{"compound": "nickel monosilicide", "system": "film, in (001) orientation,, t ≈ 11 Å, outermost Si atoms replaced with Al", "method": "DFT-PBE", "D(E) averaged from about 0.2 eV below to about 0.2 eV above EF [states/eV per atom]": 0.360}
{"compound": "Al6 Co2 Rh1 Ru3(100) surface", "space_group": "#10", "system": "12.4 Å thick layer", "method": "DFT-r2SCAN", "D(E) averaged from about 0.2 eV below to about 0.2 eV above EF [states/eV per atom]": 0.604}
{"compound": "α-titanium(III) bromide", "method": "DFT (LDA)", "D(E) averaged from about 0.2 eV below to about 0.2 eV above EF [states/eV per atom]": 0.727, "spin polarization near EF [%]": 96.85, "maximum local spin moment [μB]": 0.854}
{"compound": "Ge1 Se4 Sn1", "space_group": "#10", "method": "PBE+D3(BJ)", "remark": "doubtful", "D(E) averaged from about 0.2 eV below to about 0.2 eV above EF [states/eV per atom]": 0.141}
{"compound": "Hf1 S2 Se2 Ti1", "space_group": "#10", "method": "PBE+D3(BJ)", "remark": "doubtful", "D(E) averaged from about 0.2 eV below to about 0.2 eV above EF [states/eV per atom]": 0.150}
{"compound": "Al1 Zr3", "space_group": "#221", "method": "DFT-PBE", "D(E) averaged from about 0.2 eV below to about 0.2 eV above EF [states/eV per atom]": 0.753}
{"compound": "EuGe2-type calcium disilicide(11-20) surface", "system": "9.7 Å thick layer", "method": "DFT-PBEsol", "D(E) averaged from about 0.2 eV below to about 0.2 eV above EF [states/eV per atom]": 0.270}
{"compound": "Ir3 V1(100) surface", "space_group": "#139", "system": "3.8 Å thick layer", "method": "optB88-vdW", "remark": "doubtful", "D(E) averaged from about 0.2 eV below to about 0.2 eV above EF [states/eV per atom]": 1.157}
{"compound": "L12 PdAu3(111) surface", "system": "4.7 Å thick layer", "method": "DFT-PBEsol", "remark": "doubtful", "D(E) averaged from about 0.2 eV below to about 0.2 eV above EF [states/eV per atom]": 0.592}
{"compound": "Ge2 Nb1 Si2 W1", "system": "film, in (100) orientation,, thickness: approx. 12 Å, indexing: ordered cell, substitution: Hf for outermost Ge", "method": "DFT (LDA)", "D(E) averaged from about 0.2 eV below to about 0.2 eV above EF [states/eV per atom]": 0.557}
{"compound": "As1 Co2 I1(11-20) surface", "space_group": "#187", "system": "10.8 Å thick layer", "method": "DFT-PBE", "D(E) averaged from about 0.2 eV below to about 0.2 eV above EF [states/eV per atom]": 1.017}
{"compound": "Co1 Fe1", "space_group": "#166", "method": "DFT-PBEsol", "remark": "doubtful", "D(E) averaged from about 0.2 eV below to about 0.2 eV above EF [states/eV per atom]": 1.358, "spin polarization near EF [%]": -19.04}
{"compound": "LaTiGe2", "space_group": "Cmcm", "system": "(001) surface, 6.2 Å film", "method": "DFT-PBEsol", "D(E) averaged from about 0.2 eV below to about 0.2 eV above EF [states/eV per atom]": 1.255}
{"compound": "Ni1 Pd1 Si2(010) surface", "space_group": "#31", "system": "10.7 Å thick layer", "method": "DFT-PBE", "D(E) averaged from about 0.2 eV below to about 0.2 eV above EF [states/eV per atom]": 0.358}
{"compound": "B3 C1 Cr3 V1(010) surface", "space_group": "#38", "system": "7.3 Å thick layer", "method": "DFT-PBEsol", "remark": "doubtful", "D(E) averaged from about 0.2 eV below to about 0.2 eV above EF [states/eV per atom]": 0.821}
{"compound": "Cd1 Pt2 Zn1", "space_group": "#123", "method": "DFT-r2SCAN", "D(E) averaged from about 0.2 eV below to about 0.2 eV above EF [states/eV per atom]": 0.224, "mean Fermi speed [10⁵ m/s]": 10.90}